Computed values

A neutral germanium-on-silicon antisite defect (site 2 of 2) in GeSi$_{2}$N$_{4}$ [No. 9] (28-atom simulation cell, with respect to the elemental phases) was studied in PBEsol, where its defect formation enthalpy ΔH$_{f}$ equals 2.23 eV.

Within PBE+D3(BJ), a neutral H interstitial in 1T-NbS2 [P-3m1] (under +1% of biaxial strain in the (0001) plane, 27-atom cell, Nb-rich) is found to have a defect formation enthalpy ΔH$_{f}$ of -0.12 eV.

A neutral copper-on-sulfur antisite defect (next to 1 Li and 3 Zr) in Zr$_{4}$CuLiS$_{8}$ [No. 119] (28-atom simulation cell, with respect to the elemental phases) was studied in r2SCAN (remark: doubtful: it includes the strain energy of another functional's geometry), where its defect formation enthalpy ΔH$_{f}$ equals 4.61 eV.

A neutral oxygen monovacancy (site 2 of 3) in GeSi$_{3}$O$_{8}$ [No. 65] (24-atom simulation cell, with respect to the elemental phases) was studied in PBEsol, where its defect formation enthalpy ΔH$_{f}$ equals 6.34 eV.

A neutral titanium monovacancy (site 2 of 2) in Ti$_{3}$ZrO$_{8}$ [No. 21] (36-atom simulation cell, with respect to the elemental phases) was studied in PBE (remark: doubtful: the run may have ended in a false, metastable or unconverged electronic or spin state), where its defect formation enthalpy ΔH$_{f}$ equals 15.17 eV.

Within PBEsol, a neutral gallium monovacancy (next to 3 C and 1 O) in Ga$_{2}$CO [No. 156] (36-atom simulation cell, with respect to the elemental phases) is found to have a defect formation enthalpy ΔH$_{f}$ of 4.91 eV.

A neutral selenium-on-tellurium antisite defect in Hf$_{2}$Se$_{3}$Te [No. 156] (24-atom simulation cell, with respect to the elemental phases) was studied in SevenNet-l3i5 (machine-learned potential) (remark: doubtful: it includes the strain energy of another functional's geometry), where its defect formation enthalpy ΔH$_{f}$ equals -0.91 eV.

Within PBE, a neutral cadmium monovacancy (site 2 of 2) in Zn$_{3}$Cd$_{2}$MgO$_{6}$ [No. 8] (36-atom simulation cell, with respect to the elemental phases) is found to have a defect formation enthalpy ΔH$_{f}$ of 4.50 eV.